Calculated properties

Q: What does DFT-r2SCAN give for Sc2Ru5GaSi2 (No. 127)?
A: The volume-normalised absorption cross-section of a small spherical particle in water over 400–700 nm is 10 μm²/μm³ and the volume-normalised absorption cross-section of a small spherical particle in water over 700–1350 nm is 7.2 μm²/μm³.

Q: What does DFT-r2SCAN give for Ti3RhGe2 (No. 71)?
A: The volume-normalised absorption cross-section of a small spherical particle in water over 400–700 nm is 15 μm²/μm³ and the volume-normalised absorption cross-section of a small spherical particle in water over 700–1350 nm is 4.9 μm²/μm³.

Q: What does DFT-r2SCAN give for MoFe3 (No. 225)?
A: The volume-normalised absorption cross-section of a small spherical particle in water over 400–700 nm is 9.0 μm²/μm³ and the volume-normalised absorption cross-section of a small spherical particle in water over 700–1350 nm is 4.1 μm²/μm³.

Task: estimate the DFT-r2SCAN result for FeNi2CuN (No. 123).
Answer: volume-normalised absorption cross-section of a small spherical particle in water over 400–700 nm 19 μm²/μm³ and volume-normalised absorption cross-section of a small spherical particle in water over 700–1350 nm 5.5 μm²/μm³